| compound | symmetry | system | method | remark | result |
|---|---|---|---|---|---|
| CoF₃ (cobalt trifluoride) | R3̄c | (101̄0)-oriented surface, 7.4 Å thick layer | DFT-PBE | not the ground state; doubtful | vacuum work function 7.92 eV |
| Zr₃Ti₂Si₃ | P6₃/mcm | neutral zirconium vacancy, 32-site supercell | DFT-PBEsol | - | D(E) averaged from about 0.4 eV below to about 0.4 eV above E_F 0.644 states/eV per atom |
| Y₃InGa₃AlN₈ | C222 | - | DFT-PBEsol | - | density 6.459 g/cm3; avg. NN distance r_NN 2.066 angstrom; a 6.602 angstrom; b 8.573 angstrom; lattice constant c 6.630 angstrom; mean interatomic distance between indium and its 6 nearest neighbouring atoms 2.328 angstrom |
| ordered In₀.₅Ga₀.₂₅Al₀.₂₅O | P3̄m1 | neutral gallium vacancy, 32-atom supercell, referenced to the pure elements | DFT-PBEsol | doubtful | formation energy 8.05 eV |
| Mg3H4Se5 | P-3m1 | neutral Cu interstitial, 36-atom cell, from the pure elements | PBE+D3(BJ) | - | formation energy 1.98 eV |
| ordered Ge₀.₂₅Si₀.₇₅ | Pmn2₁ | (010)-oriented surface, H-capped slab of thickness 7.8 Å | DFT-PBE | - | computed bandgap 1.25 eV |
| BaPbSr₂Sn₄O₁₂ | P4/mmm | - | DFT-PBE | doubtful | m_h* (harmonic average over directions) 1.130 m_0 |
| Ta6CN2 | P312 | - | revTPSS | - | D(E) averaged from about 0.4 eV below to about 0.4 eV above E_F 0.310 states/eV per atom |